Computed values

| compound | symmetry | system | theory | remark | result | experimental value |
|---|---|---|---|---|---|---|
| tetragonal SiS₂ | I4̄2d, no. 122 | - | r2SCAN meta-GGA | - | energy of formation -0.76 eV/atom | SiS2 (Ibam): formation enthalpy -250.6 kJ/mol (298 K) |
| ordered Ta₀.₅Nb₀.₅Pt | C2/m, no. 12 | (001)-plane biaxial strain: +2.4% | HSE06 hybrid DFT | - | density of states within about 0.2 eV of the Fermi level 0.624 states/eV per atom; energy relative to the unstrained cell 27.08 meV/atom; mean in-plane stress, positive in tension 10.65 GPa | - |
| GeBiTe₂Se | C2, no. 5 | (001)-plane biaxial strain: -0.5% | rVV10 | - | lowest optical phonon at the zone centre (negative if imaginary) 18.49 cm⁻¹ | - |
| NdHI₂ | P6₃/mmc, no. 194 | in the LaHI₂ lattice | rVV10 | doubtful: the run may have ended in a false, metastable or unconverged electronic or spin state | largest spin moment on one atom 2.980 μB | - |
| HfN | P6₃/mmc, no. 194 | - | DFT-LDA | - | energy of formation -2.11 eV/atom | HfN (cubic, Fm-3m): formation enthalpy -88.24 kcal/mol, or -1.913 eV/atom |
| B3 BeTe | - | - | DD-r2SCANH | - | calculated band gap 2.99 eV | band gap 2.8 eV (indirect) |
| ordered Sr₂Cd₀.₅Hg₀.₅As₂ | Cm, no. 8 | (001)-plane biaxial strain: +0.5% | PET-OMat-S (machine-learned potential) | - | volume 29.7 Å³/atom | - |
| Heusler Ni₂TiAl | - | - | r2SCAN meta-GGA | - | volume 12.5 Å³/atom | - |